First-principles data

amorphous indium zinc oxide with an atomic In:Zn ratio of 1:3, Zn atom (neighbours O at 1.97, 2.02 and 2.07 Å; H at 1.61 Å; nearest metal Zn at 2.90 Å; 1.61 Å from the defect) at interstitial H (charge -1; as H on metal; nearest metals Zn at 1.6 Å, Zn at 1.9 Å, In at 2.9 Å, Zn at 3.0 Å and Zn at 3.0 Å) | LAK on r2SCAN geometries (remark: such values missed their lab check; a learned potential made the glass; usually not the lowest form at this charge) | ⁶⁷Zn quadrupole coupling constant (C_Q): -15.7 MHz | asymmetry parameter η of the electric field gradient tensor: 0.42
amorphous In-Ga-Zn oxide (In:Ga:Zn = 1:3:6), Zn atom (bonded to 4 O; 3.21 Å from the defect) at an O vacancy (charge 0; the missing O was bonded to 1 In and 2 Zn; nearest metals Zn at 1.6 Å, Zn at 1.7 Å, In at 1.9 Å, Zn at 3.0 Å and Zn at 3.0 Å) | HSE06 on r2SCAN geometries (remark: such values missed their lab check; a learned potential made the glass; the sign means little, as η is near 1) | ⁶⁷Zn quadrupole coupling constant (C_Q): -20.7 MHz
amorphous In-Zn oxide (In:Zn = 1:5), Zn atom (with a share of the trapped electrons; neighbours O at 1.97, 1.98 and 2.00 Å; nearest metal In at 2.80 Å; 4.17 Å from the defect) at interstitial H (charge -1; as a hydroxyl; nearest metals Zn at 2.4 Å, Zn at 2.4 Å, Zn at 2.6 Å, Zn at 2.8 Å and Zn at 2.9 Å) | HSE06 on r2SCAN geometries (remark: such values missed their lab check; a learned potential made the glass; it may ionize in a larger cell; metals trap two of the electrons, and in HSE06 such forms are almost never as stable as charge +1; includes a lasting rearrangement of the glass) | ⁶⁷Zn quadrupole coupling constant (C_Q): 16.3 MHz | asymmetry parameter η of the electric field gradient tensor: 0.65
low-density amorphous InGaZnO4 (4.75 g/cm³), Zn atom (bonded to 4 O at 1.91 to 2.11 Å), defect-free, melt-quenched sample 2 | HSE06 on r2SCAN geometries (remark: such values missed their lab check; a learned potential made the glass) | ⁶⁷Zn quadrupole coupling constant (C_Q): 35.2 MHz
amorphous In-Ga-Zn oxide (In:Ga:Zn = 1:1:2), Zn atom (bonded to 4 O; 3.19 Å from the defect) at an O vacancy holding two H (charge 0; as two H on metals; the missing O was bonded to 2 In and 2 Zn; nearest metals Zn at 1.8 Å, In at 2.2 Å, In at 2.4 Å, Zn at 3.0 Å and Ga at 3.4 Å) | LAK on r2SCAN geometries (remark: such values missed their lab check; a learned potential made the glass) | ⁶⁷Zn quadrupole coupling constant (C_Q): -16.2 MHz
a-In–Ga–Zn–O with cation ratio In:Ga:Zn = 1:1:4, Zn atom (neighbours O at 1.94, 1.98 and 2.01 Å; H at 1.62 Å; nearest metal Zn at 2.88 Å; 1.62 Å from the defect) at an O vacancy holding one H (charge -1; as H on metal; the missing O was bonded to 1 In and 3 Zn; nearest metals Zn at 1.6 Å, Zn at 1.8 Å, In at 2.0 Å, Zn at 2.1 Å and Zn at 3.5 Å) | r²SCAN (remark: such values missed their lab check; a learned potential made the glass; it may ionize in a larger cell; metals trap two of the electrons, and in HSE06 such forms are almost never as stable as charge +1) | ⁶⁷Zn quadrupole coupling constant (C_Q): 15.1 MHz | asymmetry parameter η of the electric field gradient tensor: 0.52
a-In–Ga–Zn–O with cation ratio In:Ga:Zn = 5:1:3, Zn atom (bonded to 4 O at 1.95 to 2.17 Å), defect-free, melt-quenched sample 4 | HSE06 on r2SCAN geometries (remark: such values missed their lab check; a learned potential made the glass) | ⁶⁷Zn quadrupole coupling constant (C_Q): 29.7 MHz
a-In–Ga–Zn–O with cation ratio In:Ga:Zn = 1:2:1, Zn atom (bonded to 4 O; 3.18 Å from the defect) at an O vacancy (charge +2; the missing O was bonded to 1 In and 2 Ga; nearest metals In at 1.8 Å, Ga at 2.1 Å, Ga at 2.9 Å, Zn at 3.2 Å and Ga at 3.3 Å) | HSE06 on r2SCAN geometries (remark: such values missed their lab check; a learned potential made the glass) | ⁶⁷Zn quadrupole coupling constant (C_Q): -16.0 MHz